compound; case; method; remark; energy change on moving Al from the slab center to the given site (negative if downhill) [eV per Al]
free-standing ZrO₂ slab (parent phase: monoclinic P21/c, orientation: (001), cation layers: 6); 2×1 cell, bare, doped with 1 Al for Zr and 1 F for O per 54 Å² cell, dopants in the outermost cation layer; r²SCAN on r²SCAN+rVV10 geometries; the same calculation in r2SCAN+rVV10 missed its lab check; -1.644